First-principles data

Ge3Te4 (R-3m, No. 166) was studied in r2SCAN+D4, where its exfoliation energy equals 18.85 meV/Å².

Zn2AlO2N (Cmc21, No. 36) was studied in r2SCAN+rVV10, where its bulk modulus equals 167 GPa.

GaTi3N2 (P63/mmc) was studied in PBEsol, where its formation energy equals -1.53 eV/atom.

CuTiF6 (P-1) was studied in r2SCAN+U+rVV10, where its density equals 3.89 g/cm³ and its energy above competing phases equals -25 meV/atom.